Calculated properties

[HSE06-D3(BJ)//r²SCAN+rVV10 with a CCSD(T) cluster correction] hydroxylated (101) face of α-cristobalite (SiO₂) bearing 4.9 Q³ silanols per nm², etch step (*O)SiF3 + MeOH(g) → *OH + SiF3(OCH3)(g) (MeOH breaking the last Si-O back bond; once the site has reacted with 2 HF), A_cell = 1.63 nm² (remark: r2SCAN+rVV10 missed its lab check on barriers; a higher saddle may lie on the way; the saddle covers only a later part of the step): reaction barrier measured from the adsorbed initial state = 1.47 eV, TS energy relative to isolated reactants = 0.73 eV